| Formula | Symmetry | System | Functional | Result |
|---|---|---|---|---|
| HfPtBa$_{2}$O$_{6}$ | Fm$\bar{3}$m | K dopant on a Ba site | the study of a defect (r2SCAN+rVV10, against HSE06's band edges, with one trapped carrier's self-interaction removed) | formation energy of the defect with the Fermi level at mid-gap, under growth conditions that favour it -0.32 eV |
| ilmenite-type ZnSiO3 | R-3 | interstitial Na | the study of a defect (r2SCAN, against HSE06's band edges, with one trapped carrier's self-interaction removed) | formation energy of the defect with the Fermi level at mid-gap, under growth conditions that favour it 1.85 eV; formation energy of interstitial Na at mid-gap, referenced to elemental Na 0.27 eV |
| Ca3SnTe4 | I4/mmm | interstitial H | the study of a defect (r2SCAN+rVV10, against HSE06's band edges) | formation energy of the defect with the Fermi level at mid-gap, under growth conditions that favour it 1.77 eV |
| ErPr$_{3}$O$_{6}$ | R$\bar{3}$ | interstitial H | the study of a defect (r2SCAN, against HSE06's band edges) | formation energy of the defect with the Fermi level at mid-gap, under growth conditions that favour it 0.89 eV |
| GaBe$_{2}$PN$_{4}$ | Pmn2$_{1}$ | interstitial Na | the study of a defect (r2SCAN, against HSE06's band edges) | formation energy of the defect with the Fermi level at mid-gap, under growth conditions that favour it 5.36 eV; formation energy of interstitial Na at mid-gap, referenced to elemental Na 5.19 eV |
| Tl$_{3}$Ga$_{3}$TeO$_{14}$As$_{2}$ | P321 | Zn dopant on a Ga site | the study of a defect (r2SCAN, against HSE06's band edges, with one trapped carrier's self-interaction removed) | formation energy of the defect with the Fermi level at mid-gap, under growth conditions that favour it -0.07 eV |
| Cs$_{3}$AsO | Cm | interstitial H | the study of a defect (r2SCAN, against HSE06's band edges) | formation energy of the defect with the Fermi level at mid-gap, under growth conditions that favour it 0.52 eV |
| InCdAsTe | Pmn2$_{1}$ | Cd-site vacancy | the study of a defect (r2SCAN+rVV10, against HSE06's band edges, with one trapped carrier's self-interaction removed) | formation energy of the defect with the Fermi level at mid-gap, under growth conditions that favour it 1.57 eV |
| orthorhombic bismuth tantalate | - | Zn dopant on a Bi site | the study of a defect (r2SCAN, against HSE06's band edges) | formation energy of the defect with the Fermi level at mid-gap, under growth conditions that favour it 1.05 eV |
| SnSr$_{3}$Te$_{4}$ | R$\bar{3}$m | Na dopant on a Sr site | the study of a defect (r2SCAN, against HSE06's band edges) | formation energy of the defect with the Fermi level at mid-gap, under growth conditions that favour it -0.30 eV |
| calcium ferrite-type CaAl$_{2}$O$_{4}$ | Pnma | interstitial Ag | the study of a defect (r2SCAN, against HSE06's band edges) | formation energy of the defect with the Fermi level at mid-gap, under growth conditions that favour it 8.78 eV; formation energy of interstitial Ag at mid-gap, referenced to elemental Ag 8.78 eV |
| ZnLiGe$_{3}$N$_{5}$ | P2$_{1}$ | C dopant on a N site | the study of a defect (r2SCAN, against HSE06's band edges) | formation energy of the defect with the Fermi level at mid-gap, under growth conditions that favour it 2.36 eV |
| calcium sulfite | P6$_{3}$ | N dopant on an O site | the study of a defect (r2SCAN, against HSE06's band edges, with one trapped carrier's self-interaction removed) | formation energy of the defect with the Fermi level at mid-gap, under growth conditions that favour it 0.52 eV |
| SiTe2 | P21/c | interstitial H | the study of a defect (r2SCAN+rVV10, against HSE06's band edges) | formation energy of the defect with the Fermi level at mid-gap, under growth conditions that favour it 1.71 eV |
| AlHf2TaO8 | P2 | interstitial Ni | the study of a defect (r2SCAN, against HSE06's band edges) | formation energy of the defect with the Fermi level at mid-gap, under growth conditions that favour it 1.16 eV; formation energy of interstitial Ni at mid-gap, referenced to elemental Ni 1.16 eV |
| β′-As2Te3 | P21/m | interstitial H | the study of a defect (r2SCAN+rVV10, against HSE06's band edges) | formation energy of the defect with the Fermi level at mid-gap, under growth conditions that favour it 1.39 eV |
| niobium dioxide | P2$_{1}$/c | interstitial H | the study of a defect (r2SCAN, against HSE06's band edges) | formation energy of the defect with the Fermi level at mid-gap, under growth conditions that favour it 1.27 eV |
| HfHgCuNaO$_{4}$ | Pbcm | Ni dopant on a Cu site | the study of a defect (r2SCAN, against HSE06's band edges) | formation energy of the defect with the Fermi level at mid-gap, under growth conditions that favour it 1.32 eV |
| WPN | P3m1 | interstitial H | the study of a defect (r2SCAN, against HSE06's band edges) | formation energy of the defect with the Fermi level at mid-gap, under growth conditions that favour it 2.44 eV |
| Ti$_{4}$Pb$_{2}$O$_{9}$F$_{2}$ | C2/m | Al dopant on a Ti site | the study of a defect (r2SCAN, against HSE06's band edges, with one trapped carrier's self-interaction removed) | formation energy of the defect with the Fermi level at mid-gap, under growth conditions that favour it 0.27 eV; peak position of the acceptor luminescence band 1.91 eV |
| Be$_{4}$HgTe$_{5}$ | I$\bar{4}$m2 | interstitial H | the study of a defect (r2SCAN, against HSE06's band edges) | formation energy of the defect with the Fermi level at mid-gap, under growth conditions that favour it 1.66 eV |
| AlBeCdCuTe$_{4}$ | I$\bar{4}$ | interstitial H | the study of a defect (r2SCAN+rVV10, against HSE06's band edges) | formation energy of the defect with the Fermi level at mid-gap, under growth conditions that favour it 1.45 eV |
| HgZn3O4 | Pmn21 | interstitial H | the study of a defect (r2SCAN, against HSE06's band edges) | formation energy of the defect with the Fermi level at mid-gap, under growth conditions that favour it -0.04 eV |
| Ruddlesden-Popper Sr2TiO4 | I4/mmm | La on Sr's site | the study of a defect (r2SCAN+rVV10, against HSE06's band edges) | formation energy of the defect with the Fermi level at mid-gap, under growth conditions that favour it -2.25 eV |
| SnTiAg$_{4}$S$_{6}$ | P3 | Cl dopant on a S site | the study of a defect (r2SCAN+rVV10, against HSE06's band edges) | formation energy of the defect with the Fermi level at mid-gap, under growth conditions that favour it -0.30 eV |
| Hf3GeO8 | P-43m | interstitial Li | the study of a defect (r2SCAN, against HSE06's band edges) | formation energy of the defect with the Fermi level at mid-gap, under growth conditions that favour it 1.66 eV; formation energy of interstitial Li at mid-gap, referenced to elemental Li -0.55 eV |
| Be$_{3}$CdS$_{4}$ | I$\bar{4}$2m | P dopant on a S site | the study of a defect (r2SCAN+rVV10, against HSE06's band edges, with one trapped carrier's self-interaction removed) | formation energy of the defect with the Fermi level at mid-gap, under growth conditions that favour it 0.96 eV |
| Cu$_{3}$La$_{3}$Sb$_{4}$ | I$\bar{4}$3d | interstitial H | the study of a defect (r2SCAN, against HSE06's band edges) | formation energy of the defect with the Fermi level at mid-gap, under growth conditions that favour it 1.26 eV |
| HfSiO4 | I41/amd | interstitial H | the study of a defect (r2SCAN, against HSE06's band edges) | formation energy of the defect with the Fermi level at mid-gap, under growth conditions that favour it 1.80 eV |
| LiMg2AgAs2 | I-42d | interstitial H | the study of a defect (r2SCAN+rVV10, against HSE06's band edges) | formation energy of the defect with the Fermi level at mid-gap, under growth conditions that favour it 2.00 eV |
| LiAlSi2N4 | Pbca | C on N's site | the study of a defect (r2SCAN, against HSE06's band edges, with one trapped carrier's self-interaction removed) | formation energy of the defect with the Fermi level at mid-gap, under growth conditions that favour it 0.21 eV |
| zinc-blende ZnS | - | P dopant on a S site | the study of a defect (r2SCAN, against HSE06's band edges, with one trapped carrier's self-interaction removed) | formation energy of the defect with the Fermi level at mid-gap, under growth conditions that favour it 0.67 eV |